Calculated properties

## gaseous SF3Br, name: bromotrifluorosulfur
binary-encounter-Bethe (BEB) theory on G0W0 levels//ωB97X-D3(BJ) results
remark: not checked against measurements
electron energy at the peak of the ionization cross section: 93 eV

## gaseous Ir(C5Me5)(cod), name: (1,5-cyclooctadiene)(pentamethylcyclopentadienyl)iridium
binary-encounter-Bethe (BEB) theory on G0W0 levels//ωB97X-D3(BJ) results
remark: not checked against measurements
electron-impact ionization rate coefficient (Maxwellian electrons, kT = 2 eV): 3.5e-15 m³/s
electron-impact ionization rate coefficient (Maxwellian electrons, kT = 3 eV): 2e-14 m³/s
electron-impact ionization rate coefficient (Maxwellian electrons, kT = 5 eV): 1e-13 m³/s
electron-impact ionization rate coefficient (Maxwellian electrons, kT = 10 eV): 4.6e-13 m³/s

## W(110)-(2×1)-O (θ = 1/2, 3-fold hollow sites), Cl atom (in Cl3Ti; bonded to Ti, and to W of the surface) of the adsorbed product of the step TiCl4 → TiCl3* + Cl*, surface coverage 0.88 nm⁻²
RPBE ΔSCF on r2SCAN+rVV10 geometries results
remark: not checked against measurements; the product may have lower forms
core-level Cl 2p3/2 binding-energy shift (relative to Cl bonded to Ti in gaseous TiCl4, after adding the adsorbate-free surface's work function): -2.08 eV

## polar Pca2₁ phase of HfO2 with 12.5 cat.% Ti, (001) film, 0% biaxial strain, Hf28Ti4O64 SQS cell, homogeneous polarization switching via Pbcm with O crossing the cation planes
GGA-PBEsol results
remark: not checked against measurements
switching barrier: 138.4 meV per formula unit
energy of the reversed state relative to the start, with the dopants left in place: -0.1 meV per formula unit
spontaneous polarization (half the charge switched along c): 69.2 μC/cm²

## the aqueous cleavage of the Si-Ge bond of SiH(GeH3)2-GeH3 (a cluster model of SiGe) by HF2⁻ with NH4⁺, 3 further explicit waters, etchant at 1 mol/L, its parts already together, associative path
ωB97M-V/SMD//B3LYP-D4 results
remark: this method missed its lab check; ωB97M-V's barriers for Ge and SiGe are far above those from measured etch rates
gas-phase electronic part of the Gibbs energy barrier at 25 °C: 72.2 kJ/mol
continuum solvation part of the Gibbs energy barrier at 25 °C: -25.6 kJ/mol
zero-point part of the Gibbs energy barrier at 25 °C: -4.2 kJ/mol
thermal enthalpy part of the Gibbs energy barrier at 25 °C: 0.6 kJ/mol
entropic (-TΔS) part of the Gibbs energy barrier at 25 °C: 52.9 kJ/mol

## a-In–Ga–Zn–O with cation ratio In:Ga:Zn = 3:1:1, O atom (neighbours Zn at 2.07 Å (which has 4 O), In at 2.10 Å (5 O), In at 2.27 Å (4 O), In at 2.29 Å (6 O); 1.7 Å from the defect) at an O vacancy (charge +2; the missing O was bonded to 2 In and 2 Zn; nearest metals In at 2.0 Å, In at 2.2 Å, Zn at 2.6 Å, Zn at 2.9 Å and Zn at 3.1 Å), broadening of 1 eV, energy axis shifted so the ZnO peak matches experiment
LAK with a full core hole on r2SCAN geometries results
remark: such values missed their lab check; a learned potential made the glass; includes a lasting rearrangement of the glass
onset of the O K-edge absorption (where the cross-section reaches 0.25 Mb): 531.12 eV
centroid of the O K-edge absorption (over 528 to 548 eV): 538.26 eV
peak energy of the O K-edge absorption (1st of 4 peaks): 532.6 eV
peak energy of the O K-edge absorption (2nd of 4 peaks): 535.1 eV
peak energy of the O K-edge absorption (3rd of 4 peaks): 539.3 eV
peak energy of the O K-edge absorption (4th of 4 peaks): 544.7 eV

## Ga replacing Hf near the interface of an amorphous HfO2 layer on amorphous InGaZnO4, distance to interface 2 = 2.0 Å, in a-HfO2, O coordination number 6
HISS results
remark: one site in one model; a metastable level in HSE06; the same calculation in HSE06 missed its lab check
transition level above valence band of amorphous InGaZnO4 (0/-1): 1.37 eV

## p(2×2)-reconstructed Si(100) (initially bare, buckled dimers) after an uptake of 16.9 F atoms nm⁻², one impact of a neutral 25 eV Ar atom, along the surface normal, aiming point 0.1 Å from the uppermost Si atom, trajectory missing F 0.7 Å above the top by 1.43 Å and F 0.7 Å above the top by 1.53 Å, 0 K slab, at the instant of maximum force on the projectile
PBEsol on r2SCAN geometries results
remark: not checked against measurements; one trajectory, not a mean
potential energy (relative to the slab at rest and the projectile far away): 13.49 eV

## amorphous Ga-Zn-O with Ga:Zn = 1:2, Ga atom (bonded to 4 O; 2.50 Å from the defect) at interstitial H (charge -1; as H on metal; nearest metals Zn at 1.6 Å, Zn at 1.7 Å, Ga at 2.5 Å, Zn at 2.9 Å and Zn at 2.9 Å)
r2SCAN meta-GGA results
remark: such values missed their lab check; a learned potential made the glass; usually not the lowest form at this charge; includes a lasting rearrangement of the glass
quadrupole coupling C_Q of ⁷¹Ga: 11.6 MHz
field-gradient asymmetry η: 0.35

## RP Ba3Hf2O7, (001) film, ε∥ = -2% (biaxial), Ccce
r2SCAN+rVV10 results
remark: not checked against measurements; its symmetry isn't settled
strain energy relative to the stress-free cell: 161.5 meV per formula unit
mean in-plane stress (positive if tensile): -7.1 GPa

## hydroxylated β-Ga2O3(010) (5.8 terminal OH/nm², 5.8 bridging OH/nm²), C atom (in CH3O; bonded to 3 H and O) of the adsorbed product of the step OH* + MeOH → OMe* + H2O, surface coverage 0.73 nm⁻²
HSE06 ΔSCF on r2SCAN+rVV10 geometries results
remark: not checked against measurements; the product may have lower forms
core-level C 1s binding-energy shift (relative to C bonded to 3 H and O in gaseous MeOH): -1.56 eV

## MoF6(ads) → MoF5(ads) + F(ads) on Mo(321) at a Si precoverage of 5.4 nm⁻², periodic surface cell of 1.11 square nanometres
harmonic transition-state theory on r2SCAN+rVV10//rev-vdW-DF2 results
remark: the same calculation in rev-vdW-DF2 missed its lab check on clean surfaces' barriers; may be too fast, as any rise to the separated fragments isn't counted; further bonds break past the saddle
log10 of the forward rate constant in s⁻¹ (200 °C): 8.7
log10 of the forward rate constant in s⁻¹ (300 °C): 9.4
log10 of the forward rate constant in s⁻¹ (400 °C): 9.9
log10 of the reaction probability per collision from the gas (300 °C): 0.0

## ZnO(10-10) (wurtzite, clean surface), surface O atom (bonded to 2 Zn, and to Al of the adsorbate; 0.1 Å above the adsorbate-free surface's top heavy atom) beside the adsorbed product of the step AlMe2* → AlMe* + Me* (earlier: AlMe3 monomer dissociates at its bond to Me), surface coverage 0.75 nm⁻²
r2SCAN ΔSCF on r2SCAN+rVV10 geometries results
remark: its lab check passed, but had no case like this; the product may have lower forms
core-level O 1s binding energy (from the vacuum level of the adsorbate-free surface, calibrated to one measured line): 535.24 eV
core-level O 1s binding-energy shift (relative to the substrate's own line): -0.23 eV
initial-state part of the O 1s shift (relative to the substrate's own line): -0.72 eV
final-state (screening) part of the O 1s shift (relative to the substrate's own line): 0.49 eV

## h-BN (P63/mmc), Si on B's site next to a vacancy of B, at the measured lattice, charge -1, spin 1/2, about C1 symmetry, nucleus: N with 2 B at 1.39 Å, 2.61 Å from the atom with the most spin
PBEsol on HSE06 geometries results
isotropic ¹⁴N hyperfine coupling a: 71.5 MHz
axial ¹⁴N hyperfine coupling b (A∥ = a + 2b): 14.9 MHz
quadrupole coupling eQVzz/h of ¹⁴N: 0.91 MHz
net spin on the atom (in its Voronoi cell): 0.316 electrons

## bare Ir(111), ordered monolayer of the alcohol C8H18O (R-OH → RO* + ½ H2, R = octyl), 5.24 molecules per nm², 1 per cell
r2SCAN+rVV10 on rev-vdW-DF2 geometries results
remark: not checked against measurements
work function of the uncoated surface: 5.64 eV

## hydroxylated α-cristobalite SiO2(101) (4.9 OH/nm², single silanols), etch step (*CH2)SiF(CH3)2 + HCl(g) → *CH3 + SiClF(CH3)2(g) (HCl breaking the last Si-C back bond), lateral cell size: 1.63 nm²
transition-state theory on rev-vdW-DF2//r2SCAN+rVV10 results
remark: r2SCAN+rVV10 missed its lab check on barriers
log10 of the rate of crossing the barrier in s⁻¹ (from the gas at 1 Torr, per free site, 25 °C): -20.0
log10 of the rate of crossing the barrier in s⁻¹ (from the gas at 1 Torr, per free site, 250 °C): -10.4
log10 of the rate of crossing the barrier in s⁻¹ (from the gas at 1 Torr, per free site, 600 °C): -5.2
log10 of the rate constant of crossing the barrier in s⁻¹ (from the adsorbed state, 25 °C): -15.9
log10 of the rate constant of crossing the barrier in s⁻¹ (from the adsorbed state, 250 °C): -3.9
log10 of the rate constant of crossing the barrier in s⁻¹ (from the adsorbed state, 600 °C): 2.5

## gaseous HfS2, name: hafnium disulfide
G0W0@ωB97X-D3(BJ)//ωB97X-D3(BJ) results
remark: not checked against measurements
binding energy of occupied level 1 (counted from the highest, with levels of like energy grouped): 8.5 eV
binding energy of occupied level 2 (counted from the highest, with levels of like energy grouped): 9.3 eV
binding energy of occupied level 3 (counted from the highest, with levels of like energy grouped): 9.6 eV
binding energy of occupied level 4 (counted from the highest, with levels of like energy grouped): 9.8 eV
binding energy of occupied level 5 (counted from the highest, with levels of like energy grouped): 10.5 eV
binding energy of occupied level 6 (counted from the highest, with levels of like energy grouped): 19.4 eV

## amorphous Ga-Zn-O with Ga:Zn = 1:1, O atom (bonded to 2 Ga and 1 Zn; 2.84 Å from the defect) at an O vacancy holding one H (charge +1; as H on metal; the missing O was bonded to 1 Ga and 2 Zn; nearest metals Zn at 2.0 Å, Ga at 2.1 Å, Zn at 2.3 Å, Ga at 2.9 Å and Ga at 3.2 Å)
LAK on r2SCAN geometries results
remark: such values missed their lab check; a learned potential made the glass
quadrupole coupling C_Q of ¹⁷O: 3.96 MHz

## gas-phase dissociative electron attachment e⁻ + CoCl2(SMe2) → CoCl(SMe2)⁻ (as loosely held pieces) + Cl
CCSD(T)//ωB97X-D3(BJ) results
remark: not checked against measurements; a ground state's spin is unsure
thermochemical threshold energy at 0 K: 2.88 eV

## gaseous ZnH(OSiMe3), name: hydrido(trimethylsiloxo)zinc
binary-encounter-Bethe (BEB) theory on G0W0 levels//ωB97X-D3(BJ) results
remark: not checked against measurements
electron energy at the peak of the ionization cross section: 77 eV

## Ga dangling bond with two As and one O back-bond near the Al2O3/cation-terminated In0.5Ga0.5As(001) interface, 0.5 Å into the In0.5Ga0.5As from interface 1, the upper cation-terminated (001) face of In0.5Ga0.5As against Al2O3, total charge 0, reaction: among the atoms of Ga• + HCl, a step that breaks As-In, In-O, O-Al and Cl-H and forms In-O, In-Cl, Ga-H and Al-O
LC-ωPBE results
remark: one path at one site in one model; not checked against measurements
energy of the final state relative to the neutral dangling bond alone and HCl in the gas: -0.83 eV

## amorphous In-Ga-O with In:Ga = 2:1, In atom (bonded to 5 O; 3.05 Å from the defect) at an O vacancy holding one H (charge +1; as H on metal; the missing O was bonded to 2 In and 1 Ga; nearest metals Ga at 1.9 Å, In at 2.1 Å, In at 2.4 Å, Ga at 3.0 Å and In at 3.1 Å)
HSE06 on r2SCAN geometries results
remark: such values missed their lab check, which had only other elements; a learned potential made the glass
quadrupole coupling C_Q of ¹¹⁵In: -186 MHz

## w-AlN, As_N, total spin moment of 1 μB in the +3 charge state and 2 μB in the +2 charge state
r2SCAN meta-GGA results
remark: the spin is unsure; a lower electronic state was found; one vibration describes it poorly; one charge would lose its carrier to a band; such values missed their lab check
Huang Rhys factor (charge +3, from the geometry of charge +2): 13
effective phonon energy (charge +3, along the +3/+2 configuration coordinate): 37 meV
Huang Rhys factor (charge +2, from the geometry of charge +3): 55
effective phonon energy (charge +2, along the +3/+2 configuration coordinate): 47 meV
emission width at 0 K (electron capture at charge +3): 0.54 eV

## reaction Co(iPr-amd)2(g) + 2 SiH4(g) → CoSi2(s) + 2 HiPr-amd(g) + 3 H2(g), HiPr-amd: N,N'-diisopropylacetamidine, iPr-amd: N,N'-diisopropylacetamidinate
rev-vdW-DF2 results
remark: this method missed its lab check, putting depositions too far uphill
electronic reaction energy: -3.67 eV
reaction free energy with each gas at 1 bar (200 °C): -4.82 eV
reaction free energy with each gas at 1 bar (300 °C): -5.08 eV
reaction free energy with each gas at 1 bar (400 °C): -5.34 eV

## gaseous IrCp(CO)(NMe3), name: carbonyl(cyclopentadienyl)(trimethylamine)iridium
binary-encounter-Bethe (BEB) theory on G0W0 levels//ωB97X-D3(BJ) results
remark: not checked against measurements
total electron-impact ionization cross section at 50 eV: 34.8 Å²
total electron-impact ionization cross section at 70 eV: 36.4 Å²
total electron-impact ionization cross section at 100 eV: 35.2 Å²
total electron-impact ionization cross section at 200 eV: 27.9 Å²
total electron-impact ionization cross section at 500 eV: 16.3 Å²
total electron-impact ionization cross section at 1000 eV: 9.90 Å²

## the gas-phase ion-pair formation e⁻ + Cu(acac)(PMe3) → Cu(acac)⁻ + PMe3⁺ + e⁻, acac: acetylacetonato
r2SCAN-D4//ωB97X-D3(BJ) results
remark: not checked against measurements
thermochemical threshold energy at 0 K: 9.11 eV

## wurtzite GaN (No. 186), B_Ga–Cd_Ga, charge 0, spin 1/2, about C1 symmetry, nucleus: B with 4 N at 1.61 to 1.67 Å, part of the defect, 1.61 Å from the atom with the most spin
HSE06 hybrid DFT results
net spin on the atom (in its Voronoi cell): -0.012 electrons
net s spin on the atom (in its PAW sphere): -0.004 electrons
net p spin on the atom (in its PAW sphere): -0.012 electrons

## a-In–Ga–Zn–O with cation ratio In:Ga:Zn = 1:3:2, O atom (bonded to 2 Ga and 2 Zn; 3.99 Å from the defect) at interstitial H (charge +1; as a hydroxyl; nearest metals Zn at 2.3 Å, Ga at 2.3 Å, Zn at 2.8 Å, Ga at 2.9 Å and Ga at 3.0 Å)
r2SCAN meta-GGA results
remark: not checked against measurements; a learned potential made the glass; includes a lasting rearrangement of the glass; without the cell's charged background, about 0.2 eV higher per unit of positive charge; with the core hole its sign may differ
initial-state O 1s binding-energy shift (relative to its element's mean in the defect-free film): 0.73 eV
initial-state O 1s binding-energy shift (relative to the same atom without the defect): 0.10 eV

## θ-Al2O3 (No. 12), Hf_Al–V_Al, charge 0, spin 1, on the Al site with 4 O at a mean 1.77 Å and the Al site with 4 O at a mean 1.77 Å, about Cs symmetry, nucleus: Al with 4 O at 1.74 to 1.79 Å, 1.79 Å from the atom with the most spin, mean of 2 alike
HSE06 hybrid DFT results
remark: the ground state is unsure; the isotropic part lacks core polarization
isotropic ²⁷Al hyperfine coupling a: -13.7 MHz
axial ²⁷Al hyperfine coupling b (A∥ = a + 2b): 0.58 MHz

## added K atom in a-Ti35Al15N50, initial guess: largest voids, structure relaxed, mean across sites
r2SCAN meta-GGA results
remark: a learned potential made the glass
Bader charge of K (at the easiest hop's saddle): 0.66 e
Bader volume of K (at the easiest hop's saddle): 14.5 Å³
magnetic moment of K (at the easiest hop's saddle): 0 μB
distance from K to its nearest atom (at the easiest hop's saddle): 2.45 Å

## interstitial-type H defect near the boundary of non-crystalline La2O3 on non-crystalline SiO2, located 3.1 Å from interface 1 within a-La2O3, at q = +1 bonded to 1 La + 1 O, at q = -1 bonded to 3 La, EF at the amorphous La2O3 VBM, vs molecular H2
r2SCAN meta-GGA results
remark: one site in one model; not checked against measurements
formation energy (charge +1): -2.31 eV
formation energy (charge -1): 2.82 eV

## a-In–Ga–Zn–O with cation ratio In:Ga:Zn = 2:1:3, O atom (bonded to 2 In, 1 Ga and 1 Zn; 3.38 Å from the defect) at interstitial H (charge +1; as a hydroxyl; nearest metals Ga at 2.4 Å, Zn at 2.6 Å, Zn at 2.7 Å, In at 2.7 Å and Ga at 3.0 Å)
r2SCAN meta-GGA results
remark: not checked against measurements; a learned potential made the glass; without the cell's charged background, about 0.2 eV higher per unit of positive charge; with the core hole its sign may differ
initial-state O 1s binding-energy shift (relative to its element's mean in the defect-free film): 0.09 eV
initial-state O 1s binding-energy shift (relative to the same atom without the defect): 0.13 eV